Computed values

- L12 CrPd3 [Pm-3m], +2.25% shear strain between [110] and [001]: r²SCAN (remark: not the ground state) mean distance to the nearest neighbour 2.730 Å, shortest distance from Cr to its first shell of neighbours 2.730 Å, longest distance from Cr to its first shell of neighbours 2.774 Å
- HfTaZrSi6 [No. 3], keeping the HfTaVSi6 lattice: r²SCAN mean distance to the nearest neighbour 2.550 Å, mean distance from the Zr site to its 10 nearest neighbours 2.695 Å
- Cu2GeS3 [No. 44], keeping the Cu2GeSe3 lattice: r²SCAN mean distance to the nearest neighbour 2.350 Å, mean distance from the S site to its 4 nearest neighbours 2.414 Å
- Mg7CdO8 [R-3m], on the lattice of Mg7ZnO8: r²SCAN mean distance to the nearest neighbour 2.088 Å, mean distance from the Cd site to its 6 nearest neighbours 2.291 Å
- Ba3Si5 [No. 189], keeping the Sr3Si5 lattice: r²SCAN mean distance to the nearest neighbour 2.691 Å, mean distance from the Ba site to its 10 nearest neighbours 3.340 Å
- Rb2PdF3Br [Amm2], on the lattice of K2PdF3Br: GGA-PBEsol mean distance to the nearest neighbour 2.236 Å, mean distance from the Rb site to its 6 nearest neighbours 2.755 Å
- YbHgSn [No. 186], +2% equibiaxial strain in (0001), other strain components zero: r²SCAN mean distance to the nearest neighbour 3.014 Å, shortest distance from Sn to its first shell of neighbours 2.940 Å, longest distance from Sn to its first shell of neighbours 3.560 Å
- BaCu2O2 [No. 141], sheared by +4.5% between the [100] and [001] axes: HSE mean distance to the nearest neighbour 1.993 Å, shortest distance from O to its first shell of neighbours 1.829 Å, longest distance from O to its first shell of neighbours 1.841 Å
- RbC2N2Br [No. 12], keeping the KC2N2Br lattice: GGA-PBEsol mean distance to the nearest neighbour 1.597 Å, mean distance from the Rb site to its 6 nearest neighbours 2.874 Å
- Ir2ZnGe [No. 225], keeping the Ni2ZnGe lattice: r²SCAN mean distance to the nearest neighbour 2.484 Å, mean distance from the Ir site to its 8 nearest neighbours 2.484 Å
- IrCuPt4 [No. 97], keeping the IrCuAl4 lattice: r²SCAN mean distance to the nearest neighbour 2.559 Å, mean distance from the Pt site to its 15 nearest neighbours 2.950 Å
- La3Sb2Te [P-3m1], on the lattice of Y3Sb2Te: r²SCAN mean distance to the nearest neighbour 3.086 Å, mean distance from the La site to its 6 nearest neighbours 3.100 Å
- Ga2Se3 [I41md], +2.4% biaxial strain in the (001) plane, other dimensions held: r²SCAN mean distance to the nearest neighbour 2.398 Å, shortest distance from Se to its first shell of neighbours 2.377 Å, longest distance from Se to its first shell of neighbours 2.494 Å
- HgZnSTe [No. 24], uniaxial strain ∥ [001]: +1.5%, transverse dimensions constant: r²SCAN mean distance to the nearest neighbour 2.508 Å, shortest distance from S to its first shell of neighbours 2.356 Å, longest distance from S to its first shell of neighbours 2.632 Å
- HgBeZn2S2Se2 [No. 3], sheared by +3% between the [001] and [010] axes: HSE mean distance to the nearest neighbour 2.285 Å, shortest distance from Hg to its first shell of neighbours 2.532 Å, longest distance from Hg to its first shell of neighbours 2.607 Å
- Ca2SF2 [P-3m1], +1.5% shear strain between [0001] and [1-100]: r²SCAN mean distance to the nearest neighbour 2.433 Å, shortest distance from S to its first shell of neighbours 2.809 Å, longest distance from S to its first shell of neighbours 2.833 Å